Simulation summary

Hg₅BaTe (space group P4/nmm) by r2SCAN+rVV10 → max. eigenvalue of the ω_p tensor 2.47 eV, plasma frequency anisotropy (ω_p,max − ω_p,min) 0.04 eV
La₃Ge₃Cl₂ (space group C2/m) by r2SCAN+rVV10 → max. eigenvalue of the ω_p tensor 2.83 eV, intermediate-to-minimum plasma frequency ratio 2.2
Pt₂NdGe₂ (space group I4/mmm) by r2SCAN+rVV10 → max. eigenvalue of the ω_p tensor 6.16 eV, plasma frequency anisotropy (ω_p,max − ω_p,min) 1.43 eV
In₁₃N₃ (space group R3m) by r2SCAN+rVV10 → max. eigenvalue of the ω_p tensor 6.63 eV, plasma frequency anisotropy (ω_p,max − ω_p,min) 4.57 eV
Ti2In5 (space group P4/mbm) by r2SCAN+rVV10 → max. eigenvalue of the ω_p tensor 3.01 eV, plasma frequency anisotropy (ω_p,max − ω_p,min) 1.21 eV
Pd₂Te₂I (space group P3̄m1) by r2SCAN+rVV10 → max. eigenvalue of the ω_p tensor 4.66 eV, average basal-plane plasma frequency ω_pl 4.66 eV
Zn₁₂Sc (space group I4/mmm) by r2SCAN+rVV10 → max. eigenvalue of the ω_p tensor 7.01 eV, plasma frequency anisotropy (ω_p,max − ω_p,min) 1.93 eV
Hf₂CoTe₂ (space group P6₃/mmc) by r2SCAN+rVV10 → max. eigenvalue of the ω_p tensor 2.72 eV, plasma frequency anisotropy (ω_p,max − ω_p,min) 0.85 eV